At the PBE0-D3(BJ) level, the gas-phase reaction ZnMe(SiH3) → ZnMe + SiH3 shows a Zn-Si bond length to the leaving ligand in the reactant of 2.356 angstrom, a Σ(Wiberg-Mayer bond orders) to the leaving ligand of 0.63, a relaxed force constant of the bond that breaks of 134 N/m, a Q$_{Bader}$(L), L = leaving ligand, reactant geometry of -0.15 e and an electronic bond dissociation energy without fragment relaxation of 294 kJ mol⁻¹.